Calculated properties

SevenNet-0 (machine-learned potential) gives In5NP4 (space group R3m) (-3% uniaxial strain along [0001]) a lowest zone-center optical phonon frequency (negative if imaginary) of 37.31 cm-1.

DFT-HSE06 gives CuMgZnAlTe4 (space group I-4) (remark: doubtful: it includes the strain energy of another functional's geometry) a mixing enthalpy with respect to I-42m CuZn2AlTe4 and I-42m CuMg2AlTe4 of 2.143 meV atom⁻¹.

PBEsol+D3(BJ)-ATM predicts that Al2Se5 (space group I4/m) (-0.5% biaxial strain in the (001) plane) (remark: without LO-TO splitting) has a highest-frequency Γ mode without LO–TO splitting of 405 cm-1.

PET-OMat-S (machine-learned potential) predicts that B3As2Sb (space group I-4m2) (at 10 GPa) has an isotropic average of the lattice thermal conductivity tensor at room temperature of 303.5 W/(m K), a κL (⊥ c, 300 K) of 364.2 W/(m K) and a directionally averaged lattice thermal conductivity at room temperature without isotope scattering of 350.8 W/(m K).

HSE12s+SOC predicts that WPd2In (space group P4/mmm) has a lowest zone-center optical phonon frequency (negative if imaginary) of 90.53 cm-1.

HISS predicts that zinc-blende ZnS (space group F-43m) has a computed smallest direct gap of 3.921 eV. Experimentally, it has a band gap of 3.6 eV (sphalerite, at Γ).

vdW-DF-C09 predicts that zinc-blende ZnSe (space group F-43m) (+3.38% shear strain between [110] and [001]) has a computed energy gap of 1.19 eV. Experiment gives unstrained ZnSe (F-43m) a band gap of 2.58 eV (298 K).

DFT-HSE06 gives Sn3Si3N8 (space group R-3m) a lowest zone-center optical phonon frequency (negative if imaginary) of 172.6 cm-1.

DFT-PBEsol gives LiYAuAl (space group F-43m) an elastic tensor component C44 of 56.05 GPa, a ν (Hill average) of 0.281, a longitudinal wave speed cL in a polycrystal of 4.503 km s⁻¹, a vt (polycrystal) of 2.487 km s⁻¹ and an elastic-constant Debye temperature TD of 314.5 K.

AM05+SOC gives Cr2MoRh6Pt3 (space group C2/m) a DOS within ~0.4 eV of EF of 1.046 states/eV per atom, a largest on-site spin moment of 2.458 Bohr magnetons and a maximum magnitude of the site-projected orbital moment of 0.038 Bohr magnetons.

DFT-HSE06 gives NiPd5GeSi2 (space group Amm2) a computed energy gap of 0.00 eV.

DFT (LDA) gives Al5N4Sb (space group R3m) a volume per atom of 13.0 Å3/atom.

AM05 gives RbKBi2F8 (space group C2/m) (remark: doubtful) an electron effective mass m* of 1.30 m_0.

DFT-PBEsol predicts that HfAuAl (space group F-43m) has a ν (Hill average) of 0.298, a longitudinal wave speed cL in a polycrystal of 4.432 km s⁻¹, a vt (polycrystal) of 2.375 km s⁻¹ and an elastic-constant Debye temperature TD of 290.7 K.

DFT-HSE06 gives In2Ag2SnSb (space group P4mm) a ΔHf of 0.03 eV atom⁻¹.

HSEsol gives Ba2LaO3F (space group P4/nmm) a volume per atom of 20.1 Å3/atom.

r2SCAN+D3(BJ)-ATM+SOC predicts that Li3Ti3Ir3SnSi2 (space group Imm2) (+1.5% biaxial strain in the (100) plane) has a strain energy of 6.730 meV atom⁻¹ and a mean biaxial stress (tension positive) of 5.051 GPa.

DFT-PBEsol predicts that Ta4Si3Ge (space group C2/m) has a volume per atom of 15.8 Å3/atom.

DFT-PBEsol gives Ba2Mg3CdSb4 (space group C222) a ΔHf of -0.70 eV atom⁻¹.

SCAN predicts that La4SnGe3 (space group Cm) (-3% biaxial strain in the (010) plane, other dimensions held) has a DOS within ~0.2 eV of EF of 0.824 states/eV per atom.

DFT-PBEsol predicts that TaHfMo4 (space group P-3m1) has a lowest zone-center optical phonon frequency (negative if imaginary) of 127.9 cm-1, a phonon contribution to the basal-plane electrical resistivity at room temperature of 8.659 micro-ohm cm, an e-ph resistivity at room temperature (I ∥ c) of 8.708 micro-ohm cm, an electron-phonon coupling parameter of 0.379 and an electronic mean free path at room temperature of 9.521 nm.

DFT-PBEsol predicts that Hf2AlSi2 (space group Immm) has a bulk modulus of 147 GPa.

DD-RSH-CAM gives CsRbMg2As2 (space group P4mm) a computed smallest direct gap of 2.006 eV.

HSE03 gives LaAgGa2 (space group R-3m) a DOS within ~0.2 eV of EF of 0.408 states/eV per atom and a Fermi-surface average of vF of 6.374 10⁵ m/s.